Relaxed structures from a DFT study of these cases:
- ZrCl4 adsorbed on a full inhibitor layer of butanethiol (bound by BuSH + OH* → C4H9S* + H2O; 3.3 per nm²) on amorphous HfO2 with 6.7 OH per nm²
- the reaction O-H* + ZrCl4 → O-ZrCl3* + HCl at a full inhibitor layer of butanethiol (bound by BuSH + OH* → C4H9S* + H2O; 3.3 per nm²) on amorphous HfO2 with 6.7 OH per nm²
- the reaction [C4H9S]* + ZrCl4 → Cl* + [C4H9S]ZrCl3 at a full inhibitor layer of butanethiol (bound by BuSH + OH* → C4H9S* + H2O; 3.3 per nm²) on amorphous HfO2 with 6.7 OH per nm²
- ZrCl4 adsorbed on a full inhibitor layer of butanethiol (bound by BuSH + OH* → C4H9S* + H2O; 3.3 per nm²), less one molecule per cell, on amorphous HfO2 with 6.7 OH per nm²
- the reaction [C4H9S]* + ZrCl4 → Cl* + [C4H9S]ZrCl3 at a full inhibitor layer of butanethiol (bound by BuSH + OH* → C4H9S* + H2O; 3.3 per nm²), less one molecule per cell, on amorphous HfO2 with 6.7 OH per nm²
- the reaction O-H* + ZrCl4 → O-ZrCl3* + HCl at a full inhibitor layer of butanethiol (bound by BuSH + OH* → C4H9S* + H2O; 3.3 per nm²), less one molecule per cell, on amorphous HfO2 with 6.7 OH per nm²

They can include metastable forms and reference structures, such as a clean host or a free molecule. Learned potentials proposed many of the starting structures, and made any amorphous part.

A slab (C16H46Hf28O59S4), relaxed in r2SCAN+rVV10 with the first 49 atoms held:
153
Lattice="11.0452 0 0 -0.3012 10.8186 0 0 0 30" pbc="T T F"
H 3.936 6.808 6
O 4.147 7.473 6.655
H 0.503 1.544 7.021
H 2.618 3.776 7.005
O 1.034 0.885 7.479
O 1.971 3.436 7.627
H 6.892 8.544 7.691
O 1.544 9.102 7.87
O 9.528 8.735 8.066
Hf 3.057 7.979 8.209
H 4.377 10.627 8.22
O 2.018 6.307 8.3
O 4.565 9.685 8.312
O 6.901 8.257 8.61
Hf -0.088 9.996 8.559
O 10.165 4.413 8.75
Hf 2.333 1.742 8.914
O 4.261 1.958 8.916
Hf 1.026 4.792 8.981
H 6.879 6.044 8.958
O 9.872 0.572 9.287
O 6.962 5.309 9.578
O 7.571 2.533 9.751
Hf 8.725 8.243 9.782
O 1.72 0.124 9.932
Hf 5.617 9.168 10.042
O 1.548 3.061 10.13
Hf 8.717 4.309 10.109
O 3.958 7.954 10.117
Hf 5.618 2.347 10.356
O 9.403 6.454 10.389
O 10.53 9.066 10.431
O 5.564 0.263 10.567
Hf 8.797 1.012 10.78
O 7.66 9.826 10.836
O 0.983 5.385 10.872
O 5.046 4.194 10.951
O 6.887 7.56 10.973
O 9.74 2.813 11.216
Hf 6.206 5.764 11.69
O 1.466 8.172 11.661
Hf 0.733 10.249 11.7
Hf -0.152 6.857 11.828
Hf 0.517 3.438 11.92
O 7.726 4.499 11.956
O 4.279 2.079 12.061
O 6.846 1.814 12.203
Hf 3.387 7.977 12.179
O 5.192 9.052 12.168
O 9.967 0.189 12.262
O 1.006 1.499 12.36
O 4.177 6.15 12.358
O 10.281 5.032 12.606
O 2.8 10.185 12.588
Hf 5.13 0.314 12.679
Hf 7.377 8.717 12.736
Hf 4.023 3.962 12.802
O 9.395 8.115 12.798
O 2.039 4.132 13.186
O 6.815 6.872 13.4
O 6.658 10.448 13.542
Hf 7.378 3.184 13.597
O 5.774 4.392 13.615
O 0.423 9.893 13.71
O 0.4 6.849 13.906
Hf 10.776 1.072 13.993
O 8.838 1.797 14.285
O -0.028 3.14 14.257
O 3.039 8.066 14.266
O 3.787 2.77 14.535
O 4.417 0.154 14.639
Hf 10.284 5.126 14.586
Hf 10.135 8.611 14.743
Hf 2.218 10.085 14.743
O 8.282 4.743 14.807
O 7.898 8.705 14.915
O 6.459 1.929 15.048
O 1.57 1.159 15.063
Hf 1.927 3.313 15.144
Hf 7.884 0.253 15.155
H 4.903 7.553 15.225
Hf 7.508 6.658 15.265
O 9.576 10.535 15.349
O 3.305 5.211 15.434
Hf 1.889 6.827 15.414
O 9.521 6.83 15.596
O 0.828 5.027 15.84
O 0.913 8.596 15.834
O 5.491 7.098 15.855
Hf 4.627 1.704 15.99
O 5.318 3.595 16.838
H 6.281 3.571 16.812
O 2.853 2.664 16.943
Hf 4.53 5.543 16.924
H 8.035 3.799 17.071
O 3.025 7.081 17.163
S 3.158 10.382 17.189
H 10.283 2.967 17.259
S 6.782 0.516 17.416
H 3.133 7.974 17.534
H 2.945 3.282 17.7
H 9.932 5.371 17.746
S 7.093 5.921 17.732
H 5.66 9.142 17.944
H 1.64 0.888 17.98
C 8.04 4.375 18.005
C 10.304 3.318 18.303
H 7.4 9.287 18.251
H 1.074 9.974 18.281
C 1.802 10.787 18.342
C 9.492 4.611 18.399
C 6.433 9.777 18.382
H 0.306 3.545 18.528
H 7.506 3.804 18.766
H 8.768 1.926 18.967
H 10.401 1.303 19.101
S 3.503 4.962 19.147
C 9.795 2.204 19.21
H 4.972 3.028 19.2
H 9.537 5.012 19.417
C 2.656 0.134 19.749
H 3.487 0.849 19.718
C 6.134 10.053 19.847
H 5.2 10.618 19.903
C 4.527 3.676 19.961
H 7.806 7.745 19.977
H 2.783 10 20.085
H 5.317 8.084 20.185
H 9.829 2.508 20.26
H 6.224 4.956 20.271
H 6.917 10.697 20.264
H 1.275 1.614 20.463
H 6.903 2.546 20.64
H 3.84 3.068 20.555
C 6.016 8.773 20.676
H 0.45 10.783 20.745
C 1.628 0.621 20.761
C 5.614 4.256 20.852
C 7.349 8.072 20.913
C 6.501 3.167 21.449
H 8.052 8.737 21.421
H 7.219 7.184 21.535
H 5.566 9.026 21.64
H 8.277 4.39 21.66
H 5.154 4.848 21.651
H 5.893 2.497 22.067
C 2.202 0.681 22.171
H 3.073 1.341 22.21
C 7.646 3.74 22.273
H 2.225 10.51 22.502
H 8.28 2.953 22.686
H 1.47 1.053 22.889
H 7.27 4.339 23.105

A slab (C16H46Hf28O59S4), relaxed in r2SCAN+rVV10 with the first 49 atoms held:
153
Lattice="11.0452 0 0 -0.3012 10.8186 0 0 0 30" pbc="T T F"
H 3.936 6.808 6
O 4.147 7.473 6.655
H 0.503 1.544 7.021
H 2.618 3.776 7.005
O 1.034 0.885 7.479
O 1.971 3.436 7.627
H 6.892 8.544 7.691
O 1.544 9.102 7.87
O 9.528 8.735 8.066
Hf 3.057 7.979 8.209
H 4.377 10.627 8.22
O 2.018 6.307 8.3
O 4.565 9.685 8.312
O 6.901 8.257 8.61
Hf -0.088 9.996 8.559
O 10.165 4.413 8.75
Hf 2.333 1.742 8.914
O 4.261 1.958 8.916
Hf 1.026 4.792 8.981
H 6.879 6.044 8.958
O 9.872 0.572 9.287
O 6.962 5.309 9.578
O 7.571 2.533 9.751
Hf 8.725 8.243 9.782
O 1.72 0.124 9.932
Hf 5.617 9.168 10.042
O 1.548 3.061 10.13
Hf 8.717 4.309 10.109
O 3.958 7.954 10.117
Hf 5.618 2.347 10.356
O 9.403 6.454 10.389
O 10.53 9.066 10.431
O 5.564 0.263 10.567
Hf 8.797 1.012 10.78
O 7.66 9.826 10.836
O 0.983 5.385 10.872
O 5.046 4.194 10.951
O 6.887 7.56 10.973
O 9.74 2.813 11.216
Hf 6.206 5.764 11.69
O 1.466 8.172 11.661
Hf 0.733 10.249 11.7
Hf -0.152 6.857 11.828
Hf 0.517 3.438 11.92
O 7.726 4.499 11.956
O 4.279 2.079 12.061
O 6.846 1.814 12.203
Hf 3.387 7.977 12.179
O 5.192 9.052 12.168
O 9.964 0.189 12.263
O 1.005 1.498 12.358
O 4.177 6.149 12.358
O 10.28 5.033 12.603
O 2.799 10.185 12.588
Hf 5.13 0.314 12.68
Hf 7.375 8.715 12.739
Hf 4.025 3.962 12.8
O 9.392 8.114 12.798
O 2.044 4.134 13.183
O 6.813 6.871 13.402
O 6.656 10.449 13.544
Hf 7.376 3.184 13.602
O 5.774 4.393 13.616
O 0.421 9.892 13.709
O 0.4 6.852 13.905
Hf 10.772 1.07 13.991
O -0.029 3.14 14.246
O 8.835 1.798 14.292
O 3.039 8.065 14.263
O 3.794 2.775 14.539
O 4.416 0.152 14.641
Hf 10.285 5.129 14.582
Hf 10.132 8.608 14.742
Hf 2.217 10.083 14.74
O 8.284 4.743 14.803
O 7.894 8.701 14.917
O 1.569 1.158 15.054
O 6.454 1.934 15.057
Hf 1.924 3.309 15.135
Hf 7.88 0.254 15.158
H 4.9 7.525 15.236
Hf 7.504 6.651 15.269
O 9.573 10.533 15.348
Hf 1.896 6.829 15.418
O 3.315 5.203 15.452
O 9.519 6.829 15.595
O 0.837 5.03 15.825
O 0.913 8.595 15.833
O 5.49 7.07 15.863
Hf 4.623 1.702 15.993
O 2.825 2.654 16.937
O 5.29 3.564 16.917
H 6.252 3.539 16.978
Hf 4.52 5.524 16.952
H 10.301 3.021 17.074
H 8.026 3.777 17.068
O 3.051 7.113 17.147
S 3.142 10.382 17.194
S 6.776 0.487 17.421
H 3.168 8.014 17.497
H 2.914 3.325 17.645
H 9.943 5.407 17.64
S 7.099 5.902 17.743
H 5.718 9.049 17.757
C 8.082 4.371 17.989
H 1.704 0.921 18.092
C 10.376 3.348 18.123
H 0.952 10.021 18.071
H 0.384 3.59 18.297
C 9.552 4.626 18.297
H 7.399 9.266 18.272
C 6.398 9.701 18.308
C 1.746 10.729 18.321
H 8.907 1.903 18.824
H 7.608 3.814 18.796
H 10.559 1.32 18.865
C 9.937 2.202 19.024
S 3.284 5.043 19.095
H 9.653 5.002 19.32
H 5.824 3.185 19.452
H 3.478 2.673 19.588
C 5.913 9.899 19.733
H 4.951 10.413 19.685
C 2.187 10.596 19.77
H 3.369 0.408 19.931
H 5.182 7.872 19.897
H 2.511 9.565 19.961
H 10.013 2.483 20.078
C 3.824 3.589 20.078
H 7.723 7.761 20.058
H 6.602 10.564 20.265
C 5.31 3.487 20.369
C 5.757 8.587 20.5
H 1.143 1.226 20.605
H 5.701 4.472 20.647
H 0.213 10.407 20.626
C 1.423 0.182 20.78
H 7.604 1.958 20.807
C 7.084 7.967 20.918
H 3.265 3.678 21.013
H 5.173 1.508 21.205
H 6.93 7.021 21.441
H 5.153 8.779 21.393
C 5.611 2.477 21.472
H 7.626 8.637 21.591
C 7.105 2.312 21.711
H 7.564 3.264 21.991
C 1.92 0.018 22.211
H 2.822 0.614 22.375
H 5.115 2.794 22.396
H 1.87 9.795 22.422
H 7.312 1.595 22.508
H 1.172 0.339 22.939

A slab (C16Cl4H46Hf28O59S4Zr), relaxed in r2SCAN+rVV10 with the first 49 atoms held:
158
Lattice="11.0452 0 0 -0.3012 10.8186 0 0 0 30" pbc="T T F"
H 3.936 6.808 6
O 4.147 7.473 6.655
H 0.503 1.544 7.021
H 2.618 3.776 7.005
O 1.034 0.885 7.479
O 1.971 3.436 7.627
H 6.892 8.544 7.691
O 1.544 9.102 7.87
O 9.528 8.735 8.066
Hf 3.057 7.979 8.209
H 4.377 10.627 8.22
O 2.018 6.307 8.3
O 4.565 9.685 8.312
O 6.901 8.257 8.61
Hf -0.088 9.996 8.559
O 10.165 4.413 8.75
Hf 2.333 1.742 8.914
O 4.261 1.958 8.916
Hf 1.026 4.792 8.981
H 6.879 6.044 8.958
O 9.872 0.572 9.287
O 6.962 5.309 9.578
O 7.571 2.533 9.751
Hf 8.725 8.243 9.782
O 1.72 0.124 9.932
Hf 5.617 9.168 10.042
O 1.548 3.061 10.13
Hf 8.717 4.309 10.109
O 3.958 7.954 10.117
Hf 5.618 2.347 10.356
O 9.403 6.454 10.389
O 10.53 9.066 10.431
O 5.564 0.263 10.567
Hf 8.797 1.012 10.78
O 7.66 9.826 10.836
O 0.983 5.385 10.872
O 5.046 4.194 10.951
O 6.887 7.56 10.973
O 9.74 2.813 11.216
Hf 6.206 5.764 11.69
O 1.466 8.172 11.661
Hf 0.733 10.249 11.7
Hf -0.152 6.857 11.828
Hf 0.517 3.438 11.92
O 7.726 4.499 11.956
O 4.279 2.079 12.061
O 6.846 1.814 12.203
Hf 3.387 7.977 12.179
O 5.192 9.052 12.168
O 9.955 0.174 12.248
O 1.005 1.491 12.343
O 4.169 6.15 12.364
O 10.28 5.046 12.596
O 2.805 10.171 12.581
Hf 5.147 0.318 12.676
Hf 7.372 8.708 12.747
Hf 4.018 3.964 12.776
O 9.395 8.103 12.793
O 2.043 4.13 13.196
O 6.812 6.87 13.414
Hf 7.37 3.197 13.601
O 5.768 4.409 13.589
O 6.646 10.436 13.571
O 0.409 9.891 13.694
O 0.429 6.844 13.937
Hf 10.731 1.053 13.959
O -0.07 3.117 14.173
O 8.812 1.784 14.274
O 2.985 8.081 14.319
O 4.383 0.254 14.601
O 3.806 2.929 14.592
Hf 10.311 5.114 14.568
Hf 10.125 8.625 14.738
Hf 2.225 10.068 14.721
O 8.307 4.736 14.792
O 7.917 8.69 14.918
O 1.516 1.147 15.028
O 6.447 1.953 15.028
Hf 1.874 3.184 15.102
Hf 7.871 0.268 15.178
Hf 7.552 6.644 15.277
H 4.964 7.418 15.346
O 9.554 10.545 15.343
Hf 1.806 6.86 15.543
O 9.571 6.821 15.595
O 0.907 4.935 15.748
O 0.866 8.689 15.842
O 3.403 5.665 15.938
Hf 4.645 1.735 16.006
O 5.611 7.059 15.977
O 2.837 2.604 16.869
O 5.365 3.6 17.033
H 8.108 3.728 17.053
S 3.231 10.411 17.103
H 10.375 2.758 17.159
H 6.296 3.43 17.232
Hf 4.765 5.568 17.255
S 6.823 0.73 17.438
H 10.13 5.215 17.563
H 2.822 3.114 17.707
O 1.537 6.977 17.704
H 0.907 7.719 17.684
S 7.348 5.897 17.793
H 1.762 0.908 18.009
C 8.228 4.3 17.98
C 10.477 3.17 18.178
H 0.495 3.384 18.326
C 9.709 4.489 18.265
C 2.287 0.019 18.361
H 1.27 10.018 18.42
H 7.285 9.538 18.502
H 5.522 9.706 18.542
C 6.463 10.229 18.702
H 7.741 3.76 18.796
Cl 4.31 7.499 18.827
H 8.972 1.853 19.016
S 3.122 4.578 19.044
H 10.605 1.214 19.115
C 10.014 2.128 19.186
H 9.832 4.925 19.26
H 3.811 0.953 19.542
C 2.974 0.259 19.696
Zr 1.887 6.789 19.839
Cl -0.077 8.209 19.838
H 5.887 5.092 19.931
H 4.492 2.92 20.003
H 3.123 10.144 20.048
C 6.539 10.799 20.111
H 6.127 0.809 20.194
H 10.109 2.513 20.205
H 7.836 0.401 20.288
H 7.073 7.968 20.264
C 4.155 3.884 20.393
H 1.699 1.812 20.466
C 2.051 0.819 20.771
C 5.349 4.723 20.813
H 1.161 0.185 20.853
H 5.186 9.41 21.042
H 6.635 3.025 21.087
Cl 0.76 5.134 21.144
H 3.474 3.693 21.224
H 8.05 5.139 21.172
C 7.157 8.556 21.181
C 6.215 9.754 21.178
H 8.2 8.866 21.282
H 5.019 5.615 21.354
C 6.327 3.91 21.658
Cl 2.886 7.808 21.739
H 6.925 7.89 22.014
C 2.747 0.896 22.124
H 3.682 1.461 22.056
C 7.555 4.72 22.052
H 6.246 10.246 22.156
H 2.695 10.716 22.486
H 5.82 3.534 22.553
H 8.284 4.107 22.585
H 7.283 5.555 22.7
H 2.118 1.381 22.873

A slab (C12ClH37Hf28O59S3), relaxed in r2SCAN+rVV10 with the first 49 atoms held:
140
Lattice="11.0452 0 0 -0.3012 10.8186 0 0 0 30" pbc="T T F"
H 3.936 6.808 6
O 4.147 7.473 6.655
H 0.503 1.544 7.021
H 2.618 3.776 7.005
O 1.034 0.885 7.479
O 1.971 3.436 7.627
H 6.892 8.544 7.691
O 1.544 9.102 7.87
O 9.528 8.735 8.066
Hf 3.057 7.979 8.209
H 4.377 10.627 8.22
O 2.018 6.307 8.3
O 4.565 9.685 8.312
O 6.901 8.257 8.61
Hf -0.088 9.996 8.559
O 10.165 4.413 8.75
Hf 2.333 1.742 8.914
O 4.261 1.958 8.916
Hf 1.026 4.792 8.981
H 6.879 6.044 8.958
O 9.872 0.572 9.287
O 6.962 5.309 9.578
O 7.571 2.533 9.751
Hf 8.725 8.243 9.782
O 1.72 0.124 9.932
Hf 5.617 9.168 10.042
O 1.548 3.061 10.13
Hf 8.717 4.309 10.109
O 3.958 7.954 10.117
Hf 5.618 2.347 10.356
O 9.403 6.454 10.389
O 10.53 9.066 10.431
O 5.564 0.263 10.567
Hf 8.797 1.012 10.78
O 7.66 9.826 10.836
O 0.983 5.385 10.872
O 5.046 4.194 10.951
O 6.887 7.56 10.973
O 9.74 2.813 11.216
Hf 6.206 5.764 11.69
O 1.466 8.172 11.661
Hf 0.733 10.249 11.7
Hf -0.152 6.857 11.828
Hf 0.517 3.438 11.92
O 7.726 4.499 11.956
O 4.279 2.079 12.061
O 6.846 1.814 12.203
Hf 3.387 7.977 12.179
O 5.192 9.052 12.168
O 9.972 0.191 12.259
O 1.009 1.503 12.363
O 4.177 6.15 12.359
O 10.281 5.032 12.609
O 2.799 10.185 12.59
Hf 5.13 0.314 12.68
Hf 7.375 8.713 12.737
Hf 4.022 3.96 12.799
O 9.395 8.118 12.797
O 2.039 4.139 13.192
O 6.817 6.869 13.399
O 6.659 10.447 13.537
Hf 7.38 3.186 13.594
O 5.772 4.391 13.608
O 0.424 9.894 13.711
O 0.395 6.853 13.909
Hf 10.779 1.073 13.994
O 8.843 1.801 14.278
O -0.024 3.143 14.264
O 3.035 8.063 14.267
O 3.783 2.773 14.534
O 4.417 0.154 14.638
Hf 10.282 5.127 14.591
Hf 10.13 8.61 14.742
Hf 2.217 10.092 14.747
O 8.279 4.741 14.817
O 7.893 8.7 14.916
O 6.461 1.926 15.028
Hf 7.886 0.259 15.146
O 1.571 1.16 15.067
Hf 1.93 3.321 15.147
H 4.873 7.485 15.178
Hf 7.501 6.651 15.269
O 9.574 10.535 15.344
Hf 1.881 6.84 15.423
O 3.296 5.21 15.462
O 9.516 6.83 15.599
O 0.825 5.034 15.847
O 5.464 7.049 15.821
O 0.908 8.602 15.838
Hf 4.643 1.708 15.986
O 5.326 3.611 16.799
H 6.288 3.593 16.815
O 2.869 2.671 16.938
Hf 4.505 5.548 16.949
H 7.979 3.824 17.155
O 3.035 7.116 17.159
S 3.162 10.404 17.2
H 10.208 3.014 17.296
S 6.791 0.519 17.403
H 3.138 8.019 17.508
H 2.975 3.169 17.765
H 9.877 5.413 17.794
S 7.053 5.971 17.75
H 5.745 9.088 17.793
H 1.556 0.863 17.858
C 7.984 4.426 18.072
H 7.452 9.307 18.217
C 10.24 3.357 18.342
C 6.455 9.742 18.305
C 2.142 0.09 18.358
C 9.44 4.657 18.453
H 1.203 10.038 18.527
H 0.246 3.574 18.558
H 7.438 3.885 18.846
H 8.691 1.988 19.02
H 10.314 1.332 19.12
Cl 3.648 4.85 19.132
C 9.727 2.243 19.246
H 3.547 1.329 19.409
H 9.497 5.056 19.471
C 2.76 0.603 19.651
C 6.052 9.934 19.757
H 5.068 10.407 19.773
H 5.447 7.873 19.951
H 7.987 7.887 19.955
H 1.296 2.109 20.081
H 2.955 10.592 20.167
H 6.745 10.631 20.241
H 9.786 2.535 20.299
C 6.015 8.614 20.528
C 1.763 1.263 20.594
H 0.957 0.561 20.834
C 7.397 8.062 20.856
H 7.325 7.11 21.384
H 5.457 8.765 21.457
H 7.949 8.759 21.492
H 3.206 2.488 21.643
C 2.431 1.753 21.872
H 2.902 0.927 22.411
H 1.712 2.224 22.544

A slab (C12Cl4H38Hf28O60S3Zr), relaxed in r2SCAN+rVV10 with the first 49 atoms held:
146
Lattice="11.0452 0 0 -0.3012 10.8186 0 0 0 30" pbc="T T F"
H 3.936 6.808 6
O 4.147 7.473 6.655
H 0.503 1.544 7.021
H 2.618 3.776 7.005
O 1.034 0.885 7.479
O 1.971 3.436 7.627
H 6.892 8.544 7.691
O 1.544 9.102 7.87
O 9.528 8.735 8.066
Hf 3.057 7.979 8.209
H 4.377 10.627 8.22
O 2.018 6.307 8.3
O 4.565 9.685 8.312
O 6.901 8.257 8.61
Hf -0.088 9.996 8.559
O 10.165 4.413 8.75
Hf 2.333 1.742 8.914
O 4.261 1.958 8.916
Hf 1.026 4.792 8.981
H 6.879 6.044 8.958
O 9.872 0.572 9.287
O 6.962 5.309 9.578
O 7.571 2.533 9.751
Hf 8.725 8.243 9.782
O 1.72 0.124 9.932
Hf 5.617 9.168 10.042
O 1.548 3.061 10.13
Hf 8.717 4.309 10.109
O 3.958 7.954 10.117
Hf 5.618 2.347 10.356
O 9.403 6.454 10.389
O 10.53 9.066 10.431
O 5.564 0.263 10.567
Hf 8.797 1.012 10.78
O 7.66 9.826 10.836
O 0.983 5.385 10.872
O 5.046 4.194 10.951
O 6.887 7.56 10.973
O 9.74 2.813 11.216
Hf 6.206 5.764 11.69
O 1.466 8.172 11.661
Hf 0.733 10.249 11.7
Hf -0.152 6.857 11.828
Hf 0.517 3.438 11.92
O 7.726 4.499 11.956
O 4.279 2.079 12.061
O 6.846 1.814 12.203
Hf 3.387 7.977 12.179
O 5.192 9.052 12.168
O 9.974 0.191 12.256
O 1.016 1.503 12.366
O 4.171 6.147 12.358
O 10.278 5.031 12.6
O 2.801 10.181 12.591
Hf 5.136 0.314 12.679
Hf 7.371 8.712 12.742
Hf 4.029 3.96 12.802
O 9.392 8.118 12.794
O 2.045 4.149 13.198
O 6.802 6.871 13.406
O 6.656 10.449 13.542
Hf 7.384 3.184 13.593
O 5.776 4.388 13.606
O 0.426 9.902 13.711
O 0.389 6.846 13.902
Hf 10.773 1.071 13.992
O -0.026 3.143 14.236
O 8.84 1.795 14.288
O 3.042 8.071 14.27
O 4.413 0.166 14.636
O 3.783 2.791 14.559
Hf 10.271 5.129 14.581
Hf 10.129 8.607 14.738
Hf 2.225 10.073 14.741
O 8.276 4.743 14.793
O 7.892 8.707 14.916
O 6.457 1.935 15.035
O 1.545 1.171 15.093
Hf 1.917 3.316 15.128
Hf 7.89 0.245 15.16
Hf 7.491 6.649 15.278
H 4.902 7.585 15.273
Hf 1.888 6.813 15.402
O 9.58 10.531 15.35
O 3.32 5.233 15.517
O 9.509 6.83 15.591
O 0.815 5.01 15.834
O 0.91 8.594 15.813
O 5.479 7.111 15.897
Hf 4.658 1.705 15.991
H 6.215 3.653 16.687
O 5.26 3.626 16.811
O 2.831 2.653 16.999
H 8.053 3.711 16.991
Hf 4.495 5.62 17.049
O 2.895 7.05 17.193
S 3.146 10.395 17.204
S 6.798 0.525 17.402
H 2.294 1.973 17.425
H 1.193 0.333 17.634
H 10.229 2.67 17.642
S 7.109 5.826 17.702
H 2.935 7.856 17.724
H 9.945 5.115 17.911
H 7.292 9.143 17.937
C 7.975 4.235 17.95
H 3.217 3.711 18.216
H 0.92 8.726 18.185
H 5.544 9.293 18.182
C 1.682 10.724 18.263
C 6.506 9.774 18.36
C 9.359 4.427 18.533
C 10.08 3.091 18.649
H 7.359 3.639 18.627
O 3.514 4.574 18.619
H 1.012 3.938 18.833
C 1.154 9.472 18.948
H 2.293 0.637 19.014
H 10.208 10.265 19.118
H 9.441 2.374 19.177
C 0.364 3.235 19.364
H 0.885 2.282 19.451
H 9.273 4.893 19.52
H 10.016 7.813 19.528
Cl 4.635 7.014 19.562
H 1.93 9.053 19.601
C -0.105 9.76 19.762
C 6.736 10.009 19.842
H 5.86 0.978 20.045
H 7.701 10.508 19.992
C 10.331 8.485 20.332
H 6.815 9.022 20.313
H 4.668 10.314 20.325
H 0.226 3.617 20.378
C 5.629 10.809 20.512
Zr 4.027 4.781 20.598
H 0.13 10.461 20.571
Cl 3.394 2.486 20.841
H 0.01 7.948 20.949
H 9.458 8.698 20.949
Cl 6.258 4.464 21.297
C 6.154 0.148 22.009
Cl 2.539 5.751 22.131
H 7.106 0.647 22.209
H 5.365 0.746 22.465
H 5.873 9.995 22.507

A slab (C12Cl4H38Hf28O60S3Zr), relaxed in r2SCAN+rVV10 with the first 49 atoms held:
146
Lattice="11.0452 0 0 -0.3012 10.8186 0 0 0 30" pbc="T T F"
H 3.936 6.808 6
O 4.147 7.473 6.655
H 0.503 1.544 7.021
H 2.618 3.776 7.005
O 1.034 0.885 7.479
O 1.971 3.436 7.627
H 6.892 8.544 7.691
O 1.544 9.102 7.87
O 9.528 8.735 8.066
Hf 3.057 7.979 8.209
H 4.377 10.627 8.22
O 2.018 6.307 8.3
O 4.565 9.685 8.312
O 6.901 8.257 8.61
Hf -0.088 9.996 8.559
O 10.165 4.413 8.75
Hf 2.333 1.742 8.914
O 4.261 1.958 8.916
Hf 1.026 4.792 8.981
H 6.879 6.044 8.958
O 9.872 0.572 9.287
O 6.962 5.309 9.578
O 7.571 2.533 9.751
Hf 8.725 8.243 9.782
O 1.72 0.124 9.932
Hf 5.617 9.168 10.042
O 1.548 3.061 10.13
Hf 8.717 4.309 10.109
O 3.958 7.954 10.117
Hf 5.618 2.347 10.356
O 9.403 6.454 10.389
O 10.53 9.066 10.431
O 5.564 0.263 10.567
Hf 8.797 1.012 10.78
O 7.66 9.826 10.836
O 0.983 5.385 10.872
O 5.046 4.194 10.951
O 6.887 7.56 10.973
O 9.74 2.813 11.216
Hf 6.206 5.764 11.69
O 1.466 8.172 11.661
Hf 0.733 10.249 11.7
Hf -0.152 6.857 11.828
Hf 0.517 3.438 11.92
O 7.726 4.499 11.956
O 4.279 2.079 12.061
O 6.846 1.814 12.203
Hf 3.387 7.977 12.179
O 5.192 9.052 12.168
O 9.975 0.191 12.256
O 1.013 1.503 12.364
O 4.184 6.154 12.367
O 10.28 5.034 12.615
O 2.805 10.187 12.597
Hf 5.14 0.318 12.685
Hf 7.377 8.709 12.74
Hf 4.032 3.958 12.805
O 9.398 8.126 12.798
O 2.045 4.12 13.178
O 6.837 6.863 13.403
O 6.666 10.444 13.534
Hf 7.392 3.183 13.587
O 5.784 4.386 13.602
O 0.43 9.904 13.714
O 0.383 6.853 13.909
Hf 10.78 1.072 13.992
O 8.849 1.794 14.281
O -0.028 3.147 14.25
O 3.03 8.066 14.262
O 4.425 0.17 14.648
O 3.807 2.787 14.553
Hf 10.266 5.129 14.599
Hf 10.126 8.607 14.743
Hf 2.231 10.095 14.747
O 8.261 4.743 14.83
O 7.884 8.696 14.924
O 6.469 1.912 15.001
H 4.83 7.233 14.998
O 1.565 1.178 15.081
Hf 1.924 3.322 15.119
Hf 7.894 0.244 15.151
Hf 7.483 6.643 15.29
O 9.582 10.529 15.349
O 3.272 5.227 15.375
Hf 1.871 6.837 15.406
O 9.508 6.83 15.611
O 5.399 6.888 15.709
O 0.816 5.03 15.841
O 0.912 8.609 15.82
Hf 4.69 1.717 15.998
H 6.443 3.648 16.724
O 5.481 3.63 16.789
O 2.999 2.862 16.91
Hf 4.467 5.426 16.909
H 8.719 3.958 17.248
O 2.995 7.071 17.178
S 3.137 10.441 17.224
S 6.831 0.566 17.407
H 1.245 0.517 17.539
H 10.755 2.456 17.481
H 3.129 7.985 17.487
H 2.654 2.556 17.755
S 6.833 6.247 17.826
H 9.643 5.295 17.926
H 5.598 9.275 18.025
H 0.883 8.849 18.106
C 1.949 0.029 18.216
H 0.614 3.803 18.2
C 8.979 4.462 18.189
H 7.358 9.276 18.204
C -0.058 2.968 18.425
C 6.447 9.846 18.402
H 10.064 10.437 18.657
C 7.72 5.002 18.841
O 3.621 5.138 18.83
H 3.02 5.904 18.886
C 1.002 9.63 18.86
H 2.264 0.743 18.983
H 0.46 2.258 19.07
C 9.719 3.481 19.09
H 7.013 4.199 19.064
H 9.795 8.002 19.156
H 9.06 2.64 19.335
C 10.673 9.964 19.439
H 4.424 8.058 19.473
H 1.651 9.23 19.646
Cl 4.527 2.414 19.666
H 7.959 5.505 19.781
C 6.308 10.15 19.884
H 5.803 0.053 20.032
H 9.979 3.97 20.034
C 9.962 8.723 19.964
H 7.227 10.631 20.233
H -0.269 10.704 20.241
H 8.993 8.97 20.4
H 6.731 8.106 20.457
C 4.592 8.379 20.505
Zr 3.257 4.181 20.722
Cl 1.542 5.906 20.722
H 10.557 8.222 20.73
C 6.011 8.894 20.705
H 3.862 9.161 20.73
H 4.383 7.529 21.154
Cl 1.762 2.601 21.659
H 6.161 9.128 21.762
Cl 4.783 4.917 22.324
